Computed values

Compound & Symmetry & System & Functional & Remark & Result \\
\hline
NbC & Fm3̄m & tin diffusing interstitially & r²SCAN & - & q_Bader(Sn) at the transition state 1.11 e; μ(Sn) at the transition state 0 μ_B; relaxation volume at the saddle point 31.0 Å^3; closest Sn-C contact in the saddle-point configuration 1.99 angstrom; closest Sn-Nb contact in the saddle-point configuration 2.34 angstrom \\
Ti₂CN & I4₁/amd & tin at the nitrogen position (Sn(N)), an ordered alloy & r²SCAN & - & QTAIM atomic charge q(Sn) -0.53 e; Sn magnetic moment 0 μ_B; relaxation volume ΔV_rel 20.9 Å^3; shortest Sn-Ti interatomic distance 2.42 angstrom; shortest Sn-C interatomic distance 3.05 angstrom; shortest Sn-N interatomic distance 3.07 angstrom \\
W₂C & P3̄1m & tin diffusion via vacancies, on W's site, paired with a vacancy of W & r²SCAN & - & q_Bader(Sn) at the transition state 0.74 e; μ(Sn) at the transition state 0 μ_B; relaxation volume at the saddle point 2.6 Å^3; closest Sn-C contact in the saddle-point configuration 2.22 angstrom; closest Sn-W contact in the saddle-point configuration 2.66 angstrom \\
TaSi₂ & P6₂22 & tin diffusing interstitially & r²SCAN & - & q_Bader(Sn) at the transition state -0.33 e; μ(Sn) at the transition state 0 μ_B; relaxation volume at the saddle point 29.9 Å^3; closest Sn-Si contact in the saddle-point configuration 2.42 angstrom; closest Sn-Ta contact in the saddle-point configuration 2.62 angstrom \\
hydroxylated rutile SnO₂(110) (OH_t 4.7 nm⁻², OH_br 4.7 nm⁻²) & - & surface Sn atom (bonded to 5 O, and to N of the adsorbate; 1.9 Å below the adsorbate-free surface's top heavy atom) beside the adsorbed product of the step OH* + N2H4 → NHNH2* + H2O, coverage 0.78 per nm² & r2SCAN on r2SCAN+rVV10 geometries & the product may have lower forms & Bader atomic charge q(Sn) in the electronic ground state 2.48 e; Bader charge on core-ionised Sn, counting the hole's positive charge 2.78 e \\
MoP & P6̄m2 & tin diffusing interstitially & r²SCAN & - & q_Bader(Sn) at the transition state 0.26 e; μ(Sn) at the transition state 0 μ_B; relaxation volume at the saddle point 28.3 Å^3; closest Sn-P contact in the saddle-point configuration 2.30 angstrom; closest Sn-Mo contact in the saddle-point configuration 2.56 angstrom \\
alpha-quartz SiO2 & P3221 & Sn on Si's site next to interstitial K, charge +1, atom: Sn with 4 O at 1.90 to 1.94 Å, part of the defect & r²SCAN & - & ground-state q_Bader(Sn) 2.52 e \\